| Compound | Case | Theory | Remark | Zero-point correction to the reaction energy (from the separated reactants to the product) [eV] |
|---|---|---|---|---|
| Si(110) with a full layer of H, one on each top Si atom | etch step Cl(g) → Cl (on the site's own Si), with the surface's Si-Si parted (the first reaction of Cl• near the Si-Si chain bond of (*Si)(*SiH)2SiCl), 1.25 nm² supercell | r²SCAN+rVV10 | without the halogen atom's spin-orbit coupling | 0.03 |